| formula | symmetry | method | result |
|---|---|---|---|
| LaYNi₃ | #166 | PBE | theoretical density 6.39 g cm⁻³; energy above the lowest-energy combination of other phases 73 meV per atom; atomization energy per atom 4.86 eV per atom; electronic density of states at the Fermi level N(EF) 1.28 per eV per atom |
| CsPbZrF₇ | #12 | r²SCAN | theoretical density 5.01 g cm⁻³; atomization energy per atom 4.98 eV per atom |
| Cd₃(OH)₆·2H₂O | #12 | r²SCAN+D4 | theoretical density 4.17 g cm⁻³ |
| CsRh₃Pb₅ | #191 | PBE | theoretical density 8.76 g cm⁻³; energy above the lowest-energy combination of other phases 8 meV per atom; atomization energy per atom 3.73 eV per atom; electronic density of states at the Fermi level N(EF) 0.77 per eV per atom |